Computed values

crystal  case  theory  remark  net Al loading per cycle at T = 100 °C [atoms/nm²]  net Ru loading per cycle at T = 100 °C [atoms/nm²]  net Al loading per cycle at T = 200 °C [atoms/nm²]  net Ru loading per cycle at T = 200 °C [atoms/nm²]
thermal ALD of RuAl on Al/Ru-terminated RuAl(110) using Ru(acac)3 followed by Al(C$_2$H$_5$)$_3$  doses: 10 Pa for 2 s then 100 Pa for 10 s, with 5 s purges, acac: acetylacetonate  a mean-field microkinetic model on r2SCAN+rVV10//rev-vdW-DF2 (worse than guessing on published processes)  this model missed its lab check; the precursor already loosens a ligand as it lands; the model has no sink for the precursor's carbon, so any that stays limits growth; the slab's lower magnetic state isn't used; no growth of RuAl, with solid Al2O3 favoured; that may be false, as this functional puts deposition too far uphill  0.00  0.00  0.00  0.00